Calculated properties

| Compound | Symmetry | Case | Functional | Remark | Result |
|---|---|---|---|---|---|
| second transition state in the aqueous cleavage of the Si-F bond of SiF3-F by HO2⁻ (keeping its O-O bond) | - | 3 further explicit waters, etchant at 1 mol/L, associative path; at this point: Si-O forms | B3LYP-D4/C-PCM | - | length of the Si–F bond to the leaving group 1.670 Å; abs(ν_imag) 78 cm⁻¹; d(Si–O) of the forming bond 2.910 Å; angle between the incoming and leaving groups at the reaction center 83 ° |
| gas-phase SH⁺ formation via e⁻ + TeCl(SH) → TeCl + SH⁺ + 2e⁻ | - | - | ωB97M-V//ωB97X-D3(BJ) | not checked against measurements | reaction threshold energy from thermochemistry at 0 K 12.57 eV |
| bixbyite Dy2O3 | - | Ta interstitial | DD-RSH-CAM | - | minimum Ta–O interatomic distance in charge state +5 1.97 Å; minimum Ta–O interatomic distance in charge state +4 2.02 Å; minimum Ta–O interatomic distance in charge state +3 2.11 Å; minimum Ta–O interatomic distance in charge state +2 2.19 Å; minimum Ta–O interatomic distance in charge state +1 2.23 Å; minimum Ta–O interatomic distance in charge state 0 2.27 Å |
| amorphous mixed oxide of indium, gallium and zinc in the atomic proportions 2:3:1 | - | O atom (bonded to 2 In and 2 Ga; 3.77 Å from the defect) at interstitial H (charge -1; as H on metal; nearest metals Zn at 1.6 Å, Ga at 1.9 Å, Zn at 2.3 Å, Ga at 2.8 Å and Ga at 3.0 Å) | r²SCAN | not checked against measurements; a learned potential made the glass; usually not the lowest form at this charge; without the cell's charged background, about 0.2 eV higher per unit of positive charge; with the core hole its sign may differ | O 1s binding energy shift without final-state effects, relative to the O average in the defect-free film 0.26 eV; initial-state O 1s core-level shift (CLS) from the same atom's binding energy in the pristine structure -0.38 eV |
| Ir(111) with a quarter monolayer of O adsorbed at fcc hollows in a (2×2) pattern | - | O atom (in C2H5O; bonded to C, and to Ir of the surface) of reacted Si(OEt)4 (split into C6H15O3Si (on Ir and O) and C2H5O (on Ir)), areal coverage of 0.98 per square nanometer | r²SCAN+rVV10 | other products may be lower | r(O-C) 1.40 Å; distance from adsorbate O to the bonded surface Ir atom 1.96 Å; vertical offset Δz from the highest non-H atom of the pre-adsorption surface 0.8 Å |
| antipolar orthorhombic (Pbca) ZrO2 with Mg on 3.12% of the cation sites and compensating vacancies on 1.56% of the O sites | - | clamped to the polar phase's (001) plane at -1% biaxial strain, in its own lowest orientation, one quasi-random Zr31MgO63 cell | r²SCAN+rVV10 | - | average Bader charge of Mg 1.77 e; average Bader charge of Zr 2.69 e; average Bader charge of O -1.35 e |
| CuAl2 | I4/mcm | free-standing 1.72 nm diameter [001] nanowire, 78 atoms per repeat, as Al52Cu26, 300 K, current along the wire | PBEsol on rescaled r²SCAN geometries | not checked against measurements; the k-mesh may miscount a channel | ballistic Landauer conductance 13.9 G₀; ballistic conductance per unit cross-sectional area 0.460 ×10¹⁵ S/m²; Sharvin conductance per unit area relative to the bulk value 0.402; conductivity relative to bulk at the same constant relaxation time 0.181 |
| melt-quenched amorphous InGaZnO4 (quench rate 3 K/ps) | - | O atom (bonded to 2 In, 1 Ga and 1 Zn; 2.70 Å from the defect) at an O vacancy (charge +2; the missing O was bonded to 2 In, 1 Ga and 1 Zn; nearest metals In at 2.0 Å, Zn at 2.1 Å, Ga at 2.3 Å, In at 2.8 Å and In at 2.8 Å) | LAK on r²SCAN geometries | such values missed their lab check; a learned potential made the glass; includes a lasting rearrangement of the glass | NQCC C_Q for ¹⁷O -1.38 MHz |
| Co on free-standing 1L h-BN with a V_B under +6% biaxial strain (tensile) | - | adsorption geometry, 71-atom sheet under periodic boundary conditions | r²SCAN+rVV10 | - | E_HOMO vs. vacuum level on the side with the atom -6.20 eV; LUMO energy referenced to vacuum at the atom-bearing face -4.29 eV |
| gaseous FeCl(CO)4 | - | name: tetracarbonylchloroiron | ωB97M-V//ωB97X-D3(BJ) | not checked against measurements | IE_v 8.19 eV |
| amorphous indium-zinc oxide (1:1 In:Zn) | - | H atom (neighbours Zn at 1.72 Å (which has 4 O), Zn at 1.87 Å (4 O); nearest O at 2.23 and 2.31 Å) with the most spin in its sphere at interstitial H (charge 0; as H on metal; nearest metals Zn at 1.7 Å, Zn at 1.9 Å, Zn at 2.5 Å, Zn at 3.1 Å and Zn at 3.1 Å) | HSE06 on r²SCAN geometries | a learned potential made the glass; the structure isn't a minimum in HSE06; this form is never the stable one in HSE06 | isotropic hyperfine coupling a_iso(¹H) 901 MHz; ¹H A-tensor principal value (smallest by absolute value) 899 MHz; principal ¹H hyperfine coupling constant of intermediate magnitude 901 MHz; largest-magnitude principal value of the ¹H hyperfine tensor 903 MHz |
| tungstenite (WS2) | P63/mmc, No. 194 | Hf on the W site | G0W0 from r²SCAN + r²SCAN+rVV10 relaxation energies | spin-orbit coupling matters here, and is left out; less sure for a partly filled d or f shell; not converged with the cell's size; not checked against measurements | (0/-) CTL above the VBM 0.32 eV; (-/2-) CTL above the VBM 0.82 eV |